DFT results

Task: estimate the r²SCAN+rVV10//rev-vdW-DF2 result for the reaction CH3CH(CH3)NH2* → CH3CH(CH3)NH* + H* on Al/Cu-terminated η2-CuAl(001) (axes b < c < a) (remark: the same calculation in rev-vdW-DF2 missed its lab check).
Answer: activation barrier relative to the adsorbed reactant 1.26 eV and ETS relative to the gas-phase reactant -0.28 eV